Calculated properties

Rb$_{2}$MgZnH$_{6}$ (Fm$\bar{3}$m, no. 225) | DFT-LDA | energy of mixing from RbMgH3 and RbZnH3 in the Pm-3m structure: 9.800 meV/atom
indium nitride (InN) (F$\bar{4}$3m, no. 216) | HSE | calculated band gap: 0.48 eV [experiment: band gap 0.61 eV (zincblende, direct)]
BaCa$_{5}$(010) slab (C2/m, no. 12), 12.0 Å thick film | GGA-PBE | surface energy: 0.51 J/m2
Cd5Se2Te3 (I-4m2) | GGA-PBEsol | lattice constant a: 4.484 Å | lattice constant c: 31.49 Å | density: 5.785 g/cm³ | mean distance to the nearest neighbour: 2.716 Å | shortest distance between two atoms: 2.664 Å
ordered Ba$_{0.5}$Sr$_{0.5}$F$_{2}$ (R$\bar{3}$m, no. 166) | GGA-PBE | shear modulus (Hill average): 26.01 GPa | Young's modulus (Hill average): 67.98 GPa | elastic constant C11: 89.21 GPa | elastic constant C12: 42.20 GPa | elastic constant C13: 42.35 GPa
ordered Ga$_{0.25}$Al$_{0.75}$ (C2/m, no. 12), gallium-site boron (BGa), 1 in every 9 substituted | GGA-PBE | substitution energy: 1.85 eV
Au$_{3}$Mg$_{2}$(0001) slab (P$\bar{3}$m1, no. 164), 11.2 Å thick film | r²SCAN | work function: 3.55 eV
SnSi$_{5}$ (P$\bar{3}$m1, no. 164), silicon-site aluminum (AlSi) (site 4 of 5), 1 in every 30 substituted | DFT-LDA | substitution energy: 0.38 eV